formula; space group; system; theory; S1 exciton binding energy (BSE) [eV]
CsAcO2; P63/mmc, #194; gap: G0W0; the Bethe-Salpeter equation (on r2SCAN's bands); 0.451